With DFT-r2SCAN, we obtain for an additional C atom in a-Ta50N32O18 (in one cell, at the highest saddle of the easiest endless path, with nearby atoms Ta 2.02, Ta 2.03, Ta 2.16, Ta 2.20 Å away) (remark: a learned potential made the glass; no mode is imaginary here, as the unstable one also moves the host) a C vibrational frequency (frozen host, lowest of three modes) of 226 cm^-1, a C vibrational frequency (host atoms fixed, middle of three modes) of 636 cm^-1 and a ν_max of the three C modes (host fixed) of 892 cm^-1.